Within transition-state theory on optB88-vdW//r2SCAN+rVV10 (no better than guessing on published processes), the initial uptake of isopropoxodimethylaluminium after the inhibitor aniline (100 Pa; a full layer wherever it stays) on pair of bare Ru(0001) and, as its reference, amorphous Al2O3 with 7.2 OH/nm² (precursor at 10 Pa) (remark: r2SCAN+rVV10 missed its lab check on sticking probabilities; first steps on ideal surfaces, not a film's selectivity; one patch of a glass that a learned potential made; the slab has a lower form; this approach missed its lab check on selectivity; uptake on Ru(0001) may be too high) is found to have a log10[uptake rate on Ru(0001) / uptake rate on Al2O3] at 150 °C of 0.0.